First-principles data

initially bare bixbyite In2O3(111), after replacing 5.1 O per nm² by 2 F each, reaction O(surface) + F2(g) → 2 F(surface) + 1/2 O2(g), 1.78 nm² cell | r2SCAN+rVV10 (remark: not checked against measurements; a rebuilt layer, which a real surface needn't reach) | ΔEr averaged over coverage from 0 to this value: -4.89 eV
restructured bare (0001)-oriented beta-Si₃N₄ surface after exchanging 2.7 × 10¹⁴ N atoms/cm² for 3 F apiece, reaction N(surface) + 3 HF(g) → 3 F(surface) + NH3(g), 1.50 nm² surface cell | RPBE//r2SCAN+rVV10 (remark: not checked against measurements; a rebuilt layer, which a real surface needn't reach; its edge-sharing tetrahedra may be unusually reactive; this coverage is unstable against its neighbours, or a lower structure was missed) | ΔEr averaged over coverage from 0 to this value: -6.42 eV | mean energy change of the reaction on going from 2.0 nm⁻² to this coverage: -1.43 eV